r2SCAN+rVV10 gives initially bare wurtzite ZnO(10-10) with 4.5 × 10¹⁴ O cm⁻² each replaced by 2 Cl (lateral cell area of 1.34 nm²) (remark: a rebuilt layer, which a real surface needn't reach; from a provisional projection) a mean ICOHP for Cl-Zn pairs where the added Cl binds to 2 Zn of -1.81 eV and an ICOBI-derived mean bond order of Cl–Zn bonds formed by added Cl having 2 Zn in the first coordination shell of 0.26.